Calculated properties

| compound | space group | case | theory | theoretical bandgap [eV] |
|---|---|---|---|---|
| MgCd₂S₂Se | Imm2 | (100) face, t_film = 4.1 Å | GGA-PBEsol | 2.32 |